Calculated properties

- unsupported (111) nanosheet comprising 8 cationic layers of orthorhombic Pca21-ZrO2, polar axis c, with 4 × (O replaced by 2 F) on each face per 46 Å² cell: LDA on r2SCAN+rVV10 geometries (remark: not checked against measurements; includes the effect of the field from its faces' net charge) surface excess energy per unit area, averaged over the top and bottom surfaces and referenced to the crystal and free HF and H2O at 0 K -0.936 J/m^2, relative energy ΔE with the bulk m-phase (P21/c) and isolated HF and H2O at 0 K as reference states -127.1 meV per cation, formation energy of the F-substituted slab from the clean slab and HF with loss of H2O, per O replaced by 2 F (negative if favourable) -1.830 eV